DFT results

Calculations on BiTeF in P63mc with DFT (r2SCAN) (remark: doubtful) yield an electron effective mass of 0.30 m_e.